Simulation summary

DFT (r2SCAN) predicts that a regular Si-Si bond near the interface of SiO2 on Si(110) (model 2) (1.8 Å into the Si from interface 2, at a site bonded to 1 O + 3 Si) (remark: one site in one model; shallow levels aren't counted) has a single stable charge state over the full range of EF in the Si gap of 0.00 e.